| crystal | functional | remark | result |
|---|---|---|---|
| V3Co in contact with SiO2 | DFT-r2SCAN | a learned potential made the glass | gate electrode EWF 4.053 eV; vacuum work function of the electrode cleaved from the insulator 3.962 eV; unrelaxed work of adhesion 2.339 J m-2 |
| crystalline PtTc on amorphous ZrO2 with 2 O/nm² between them | DFT-r2SCAN | a learned potential made the glass; this method failed its lab check | gate electrode EWF 4.867 eV |
| crystalline Os in contact with ZrO2 | DFT-r2SCAN | a learned potential made the glass; this method failed its lab check | gate electrode EWF 4.691 eV |
| crystalline NbTaC2 in contact with HfO2, interfacial oxygen 7 nm⁻² | DFT-r2SCAN | a learned potential made the glass; this method failed its lab check | gate electrode EWF 4.110 eV |
| crystalline HfTaC2 on amorphous HfSiO4 | DFT-r2SCAN | a learned potential made the glass; this method failed its lab check | gate electrode EWF 4.238 eV |
| crystalline WZrC2 on amorphous ZrO2 with 7 O/nm² between them | DFT-r2SCAN | a learned potential made the glass; this method failed its lab check | gate electrode EWF 3.974 eV |
| CoTc in contact with ZrO2 | DFT-r2SCAN | a learned potential made the glass; this method failed a lab check: effective work function on HfO₂ | gate electrode EWF 4.320 eV |
| crystalline Nb in contact with HfO2 | DFT-r2SCAN | a learned potential made the glass; this method failed its lab check | gate electrode EWF 3.741 eV |
| crystalline WZn in contact with HfO2 | DFT-r2SCAN | a learned potential made the glass; this method failed its lab check | gate electrode EWF 3.937 eV |
| crystalline Nb3Ru in contact with ZrO2, interfacial oxygen 4.5 nm⁻² | DFT-r2SCAN | a learned potential made the glass; this method failed its lab check | gate electrode EWF 4.018 eV |
| largely disordered BePt in contact with ZrO2, interfacial oxygen 7 nm⁻² | DFT-r2SCAN | a learned potential made the glass; this method failed its lab check | gate electrode EWF 4.623 eV |
| crystalline NbZr in contact with Al2O3 | DFT-r2SCAN | a learned potential made the glass; this method failed its lab check | gate electrode EWF 3.824 eV |
| Zn3Al in contact with Al2O3 | DFT-r2SCAN | a learned potential made the glass; this method failed a lab check: effective work function on HfO₂ | gate electrode EWF 3.732 eV |
| Sr3Ba in contact with HfSiO4 | DFT-r2SCAN | a learned potential made the glass; this method failed a lab check: effective work function on HfO₂ | gate electrode EWF 3.593 eV |
| crystalline Ti3AlN4 in contact with ZrO2, interfacial oxygen 4.5 nm⁻² | DFT-r2SCAN | a learned potential made the glass; this method failed its lab check | gate electrode EWF 4.588 eV |
| crystalline Rh in contact with ZrO2, interfacial oxygen 4.5 nm⁻² | DFT-r2SCAN | a learned potential made the glass; this method failed its lab check | gate electrode EWF 5.389 eV |
| crystalline Ag3Nb in contact with Al2O3, interfacial oxygen 4.5 nm⁻² | DFT-r2SCAN | a learned potential made the glass; this method failed its lab check | gate electrode EWF 4.937 eV |
| crystalline Nb3Mo on amorphous Al2O3 | DFT-r2SCAN | a learned potential made the glass; this method failed its lab check | gate electrode EWF 4.143 eV |
| crystalline TaW in contact with Al2O3, interfacial oxygen 4.5 nm⁻² | DFT-r2SCAN | a learned potential made the glass; this method failed its lab check | gate electrode EWF 4.056 eV |
| crystalline NbTi on amorphous HfO2 with 7 O/nm² between them | DFT-r2SCAN | a learned potential made the glass; this method failed its lab check | gate electrode EWF 3.746 eV |
| crystalline AgPd in contact with Al2O3 | DFT-r2SCAN | a learned potential made the glass; this method failed its lab check | gate electrode EWF 4.883 eV |
| Hf3Cr in contact with Al2O3 | DFT-r2SCAN | a learned potential made the glass; this method failed a lab check: effective work function on HfO₂ | gate electrode EWF 3.549 eV |
| largely disordered CuLu on amorphous HfO2 with 4.5 O/nm² between them | DFT-r2SCAN | a learned potential made the glass; this method failed its lab check | gate electrode EWF 3.648 eV |
| Lu3Nb on amorphous HfO2 | DFT-r2SCAN | a learned potential made the glass; this method failed a lab check: effective work function on HfO₂ | gate electrode EWF 3.253 eV |